HSE06 with spin-orbit coupling where it matters, averaged at 300 K, over all directions gives anti-Ruddlesden-Popper Ca4P2O a direction-averaged hole mass from HSE06 of 0.86 m_e.
HSE06 with spin-orbit coupling where it matters, averaged at 300 K, over all directions predicts that Al2GeTe (space group I-42d) has a direction-averaged hole mass from HSE06 of 0.44 m_e.
HSE06 with spin-orbit coupling where it matters, averaged at 300 K, over all directions gives SrMg2As2 (space group P-3m1) a direction-averaged hole mass from HSE06 of 0.59 m_e.